Simulation summary

crystal	theory	Pb-N bond length (central atom to ligand) [angstrom]	intrinsic atomic orbital charge on the central Pb [e]	net Bader charge on the Pb center [e]
gaseous Pb(NMe2)	PBE0-D3(BJ)	2.125	0.27	0.47